Simulation summary

DFT-PBEsol run on Sr3Ru2O7 (SRO327) (space group I4/mmm, #139), uniaxial strain ∥ [001]: -1.2% finished: average transverse strain = 0.450 %
DFT-PBE run on GaAlNAs (space group R3m, #160), uniaxial strain ∥ [0001]: +1% finished: average transverse strain = -0.248 %
DFT-PBE run on Pd3Ni3Mn2N2 (space group P4mm), +0.8% uniaxial strain along [001] finished: average transverse strain = -0.237 %
DFT-PBE run on CoPt2Ni2Si4 (space group P3m1, #156), uniaxial strain ∥ [0001]: +1% finished: average transverse strain = -0.199 %
DFT-PBEsol run on Cd4HgS5 (space group P3m1, #156), uniaxial strain ∥ [0001]: +0.8% finished: average transverse strain = -0.261 %
DFT-r2SCAN run on Cu2Sb (dicopper antimonide) (space group P4/nmm, #129), uniaxial strain ∥ [110]: -0.5% finished: average transverse strain = 0.176 %
DFT-PBEsol run on defect chalcopyrite mercury selenogallate (space group I-4, #82), uniaxial strain ∥ [001]: +0.75% finished: average transverse strain = -0.291 %
DFT-PBE run on TaNb3Co8 (space group R3m, #160), uniaxial strain ∥ [0001]: -0.8% finished: average transverse strain = 0.207 %
DFT-PBEsol run on ZrHfGeN (space group R3m, #160), uniaxial strain ∥ [0001]: -1.5% finished: average transverse strain = 0.592 %
DFT (LDA) run on wurtzite ZnO (space group P63mc), -2% uniaxial strain along [1-100] finished: average transverse strain = 0.741 %
DFT-PBEsol run on CsKHCl (space group P4mm, #99), uniaxial strain ∥ [001]: +2.4% finished: average transverse strain = -0.449 %
DFT-PBEsol run on NbAs (niobium monoarsenide) (space group I4_1md, #109), uniaxial strain ∥ [001]: +2.4% finished: average transverse strain = -0.662 %
DFT-PBEsol run on MgZnSSe (space group P3m1, #156), uniaxial strain ∥ [0001]: -0.8% finished: average transverse strain = 0.237 %
DFT-PBEsol run on In6GaAlN8 (space group P3m1, #156), uniaxial strain ∥ [0001]: -3% finished: average transverse strain = 0.846 %
DFT-PBE run on Zr2Fe3Ge (space group P6_3/mmc, #194), uniaxial strain ∥ [0001]: +1% finished: average transverse strain = -0.206 %
DFT-PBEsol run on VHfCN (space group R3m, #160), uniaxial strain ∥ [1-100]: +2% finished: average transverse strain = -0.460 %
DFT-PBEsol run on rutile vanadium(IV) oxide (space group P4_2/mnm, #136), uniaxial strain ∥ [001]: +2% finished: average transverse strain = -0.577 %
DFT-PBEsol run on defect chalcopyrite cadmium indium telluride, uniaxial strain ∥ [001]: -0.8% finished: average transverse strain = 0.310 %
DFT-PBE run on AgLiTaNbO6 (space group R3), -1% uniaxial strain along [0001] finished: average transverse strain = 0.267 %
PBE+D3(BJ) run on trigonal elemental selenium, uniaxial strain ∥ [11-20]: +0.8% finished: average transverse strain = -0.189 %
DFT-PBEsol run on MgAl (space group R-3m, #166), uniaxial strain ∥ [1-100]: +1.5% finished: average transverse strain = -0.297 %
DFT-PBEsol run on Zr2AgCuSi4 (space group P-4m2, #115), uniaxial strain ∥ [110]: +0.5% finished: average transverse strain = -0.123 %
DFT-PBE run on Ge5Si3 (space group P3m1), -0.5% uniaxial strain along [11-20] finished: average transverse strain = 0.090 %
PBE+D3(BJ) run on TiSnSe4 (space group P3m1, #156), uniaxial strain ∥ [0001]: +1.5% finished: average transverse strain = -0.166 %